{"formula": "Fe5Co2Ni", "sg": "P42/mmc", "xc": "PBEsol+DMFT", "maximum dynamically screened moment of a d shell in the paramagnetic state [μB]": 2.185, "max. instantaneous d moment [μB]": 2.544}
{"formula": "Ni2Se", "sg": "Cmcm", "case": "-1% uniaxial strain along [001]", "xc": "PBEsol+DMFT", "maximum dynamically screened moment of a d shell in the paramagnetic state [μB]": 0.173, "max. instantaneous d moment [μB]": 1.038, "quasiparticle mass enhancement": 1.574}
{"formula": "Sc3Ti5N8", "sg": "R-3m", "xc": "PBEsol+DMFT", "maximum dynamically screened moment of a d shell in the paramagnetic state [μB]": 0.128, "max. instantaneous d moment [μB]": 1.420, "quasiparticle mass enhancement": 1.157}
{"formula": "Hf6VSb2", "sg": "P-62m", "case": "at 6 GPa", "xc": "PBEsol+DMFT", "maximum dynamically screened moment of a d shell in the paramagnetic state [μB]": 0.246, "max. instantaneous d moment [μB]": 1.870, "quasiparticle mass enhancement": 1.063}
{"formula": "VWGe", "sg": "P4/nmm", "xc": "PBEsol+DMFT", "maximum dynamically screened moment of a d shell in the paramagnetic state [μB]": 0.595, "max. instantaneous d moment [μB]": 2.012, "quasiparticle mass enhancement": 1.403}
{"formula": "ScCoAlGa", "sg": "Cmc21", "xc": "PBEsol+DMFT", "maximum dynamically screened moment of a d shell in the paramagnetic state [μB]": 0.136, "max. instantaneous d moment [μB]": 1.367, "quasiparticle mass enhancement": 1.159}
{"formula": "FePSe", "sg": "Immm", "xc": "PBEsol+DMFT", "maximum dynamically screened moment of a d shell in the paramagnetic state [μB]": 0.514, "max. instantaneous d moment [μB]": 1.824, "quasiparticle mass enhancement": 1.462}
{"formula": "CsFe2P2", "sg": "I4/mmm", "xc": "PBEsol+DMFT", "maximum dynamically screened moment of a d shell in the paramagnetic state [μB]": 0.346, "max. instantaneous d moment [μB]": 1.730, "quasiparticle mass enhancement": 1.448}